Simulation summary

## Zn2SiTe4 (I-42m)
r2SCAN+rVV10 and r2SCAN results
electron–LO-phonon coupling constant αe: 0.469
conduction-band polaron binding energy: 11 meV
electron polaron effective mass: 0.60 m₀
averaged LO-phonon energy ELO: 24 meV

## Sr2LuBiO6 (P21/c)
DFT-r2SCAN results
electron–LO-phonon coupling constant αe: 2.02
conduction-band polaron binding energy: 114 meV
electron polaron effective mass: 0.77 m₀
Fröhlich α (holes): 3.94
polaron binding energy Ep (holes): 231 meV
averaged LO-phonon energy ELO: 55 meV

## SrGeO3 (P-1)
DFT-r2SCAN results
electron–LO-phonon coupling constant αe: 2.56
conduction-band polaron binding energy: 128 meV
electron polaron effective mass: 0.72 m₀
averaged LO-phonon energy ELO: 48 meV

## YLa2SbO7 (Imma)
DFT-r2SCAN results
electron–LO-phonon coupling constant αe: 2.27
conduction-band polaron binding energy: 139 meV
electron polaron effective mass: 0.85 m₀
Fröhlich α (holes): 3.75
polaron binding energy Ep (holes): 238 meV
polaron mass for holes: 4.0 m₀